First-principles data

HgLaMg₂P₃ (P6₃/mmc) (ε_[11-20] = +1.2%, uniaxial) was studied in r²SCAN, where its lowest zone-centre optic mode frequency (negative when imaginary) equals 23.04 cm⁻¹.
BGaP₂ (P-4m2) (ε_[001] = +0.5%, uniaxial) was studied in GGA-PBEsol, where its lowest zone-centre optic mode frequency (negative when imaginary) equals 161.6 cm⁻¹, its mean phonon thermal conductivity κph at a temperature of 300 K equals 78.26 W/(m K), its in-plane (⊥ c) lattice thermal conductivity at 300 K equals 86.25 W/(m K), its c-axis lattice thermal conductivity at 300 K equals 62.29 W/(m K) and its average lattice thermal conductivity of the isotopically pure crystal at 300 K equals 85.55 W/(m K).
Within r²SCAN, AlCuSr₂ (R3m) is found to have a lowest zone-centre optic mode frequency (negative when imaginary) of 70.42 cm⁻¹.
Within PET-MAD-S 1.6+D3(BJ) (machine-learned potential), BaCdH2O2At2 (Cm) is found to have a lowest zone-centre optic mode frequency (negative when imaginary) of 31.78 cm⁻¹.
Within r²SCAN, Si₂Ta₃Ti (Fmm2) (+1.5% biaxial strain parallel to (001), zero out-of-plane strain) is found to have a lowest zone-centre optic mode frequency (negative when imaginary) of 108.4 cm⁻¹.
AgCuHfIn (F-43m) was studied in PET-MAD-S 1.6 (machine-learned potential), where its lowest zone-centre optic mode frequency (negative when imaginary) equals 118.3 cm⁻¹.
Within r²SCAN, Cd5SeTe4 (R3m) (-2% biaxial strain in the (0001) plane) is found to have a lowest zone-centre optic mode frequency (negative when imaginary) of 20.41 cm⁻¹.
Within GGA-PBEsol, AsHfPZr (P-6m2) is found to have a lowest zone-centre optic mode frequency (negative when imaginary) of 90.07 cm⁻¹, a phonon-limited in-plane resistivity ρab at 300 K of 20.43 μΩ·cm, a phonon-limited electrical resistivity ρc at 300 K of 30.89 μΩ·cm, an EPC constant λ of 0.152 and a mean free path of electrons at 300 K of 14.65 nm.